| formula | space group | case | functional | remark | result |
|---|---|---|---|---|---|
| PbCu₆O₂(SeO₃)₂Cl₅ | C2/m | - | Meep, on r2SCAN+U with the gap of HSE06 | - | wire-grid extinction ratio (ER) at λ = 193 nm 16.6 dB; transmittance of the wire-grid polariser at a wavelength of 193 nm 42 % |
| Sr₂MgGe₃ | Pnma | - | Meep, on r2SCAN | - | wire-grid extinction ratio (ER) at λ = 193 nm 11.5 dB; transmittance of the wire-grid polariser at a wavelength of 193 nm 25 % |
| ThHg₆ | P4/mmm | - | Meep, on r2SCAN | - | wire-grid extinction ratio (ER) at λ = 193 nm 7.1 dB; transmittance of the wire-grid polariser at a wavelength of 193 nm 21 % |
| orthorhombic CrVO₄ | Cmcm | gap: HSE06, wavelength: 193, period: 100, width: 30, height: 300 | Meep, on r2SCAN+U with the gap of HSE06 | a lower bound | wire-grid extinction ratio (ER) at λ = 193 nm 57.7 dB |
| BaSrZnWO6 | F-43m | gap: G0W0, wavelength: 193, period: 100, width: 30, height: 150 | Meep, on r2SCAN with the gap of G₀W₀@r2SCAN | - | wire-grid extinction ratio (ER) at λ = 193 nm 39.6 dB; transmittance of the wire-grid polariser at a wavelength of 193 nm 19 % |
| Y3VO6 | Cmc21 | - | Meep, on r2SCAN with the gap of HSE06 | - | wire-grid extinction ratio (ER) at λ = 193 nm 4.4 dB; transmittance of the wire-grid polariser at a wavelength of 193 nm 73 % |
| CaF2-type NiSi₂ | - | - | Meep, on r2SCAN | - | wire-grid extinction ratio (ER) at λ = 193 nm 23.2 dB; transmittance of the wire-grid polariser at a wavelength of 193 nm 36 % |
| AcMg₄Tl₂ | P4₂/mnm | - | Meep, on r2SCAN | - | wire-grid extinction ratio (ER) at λ = 193 nm 2.0 dB; transmittance of the wire-grid polariser at a wavelength of 193 nm 24 % |
| Na₄Sn₂Bi₅ | P2/m | - | Meep, on r2SCAN+rVV10 | - | wire-grid extinction ratio (ER) at λ = 193 nm 11.2 dB; transmittance of the wire-grid polariser at a wavelength of 193 nm 25 % |
| Heusler Ru₂FeSi | - | - | Meep, on r2SCAN | - | wire-grid extinction ratio (ER) at λ = 193 nm 23.6 dB; transmittance of the wire-grid polariser at a wavelength of 193 nm 28 % |
| zinc blende MgSe | - | gap: HSE06, wavelength: 193, period: 100, width: 30, height: 150 | an index that was given by hand | with an index that was given by hand | wire-grid extinction ratio (ER) at λ = 193 nm 31.8 dB; transmittance of the wire-grid polariser at a wavelength of 193 nm 24 %; real part of the film's complex refractive index at 193 nm 2.74; imaginary refractive index k of the film at 193 nm 1.79 |
| Sc₅O₅N | Cm | - | Meep, on r2SCAN | - | wire-grid extinction ratio (ER) at λ = 193 nm 20.9 dB; transmittance of the wire-grid polariser at a wavelength of 193 nm 31 % |
| Sc2W3O12 | Pbcn | - | Meep, on r2SCAN with the gap of HSE06 | - | wire-grid extinction ratio (ER) at λ = 193 nm 19.8 dB; transmittance of the wire-grid polariser at a wavelength of 193 nm 28 % |
| Ti6Rh7Ga16 | Fm-3m | - | Meep, on r2SCAN | - | wire-grid extinction ratio (ER) at λ = 193 nm 23.6 dB; transmittance of the wire-grid polariser at a wavelength of 193 nm 31 % |
| Ti₄GaSn | P6̄m2 | - | Meep, on r2SCAN+rVV10 | - | wire-grid extinction ratio (ER) at λ = 193 nm 24.1 dB; transmittance of the wire-grid polariser at a wavelength of 193 nm 30 % |
| rock salt TiC | Fm3̄m | - | Meep, on r2SCAN+rVV10 | - | wire-grid extinction ratio (ER) at λ = 193 nm 20.0 dB; transmittance of the wire-grid polariser at a wavelength of 193 nm 31 % |